First-principles data

Crystal, Method, Remark, log10 k_des(200 °C) in s⁻¹, log10 k_des(300 °C) in s⁻¹, log10 k_des(400 °C) in s⁻¹
NH3 adsorbed on Si-terminated CoSi2(111), detailed balance with unit sticking on RPBE//rev-vdW-DF2, the same calculation in rev-vdW-DF2 missed its lab check on binding energies, 11.5, 12.1, 12.6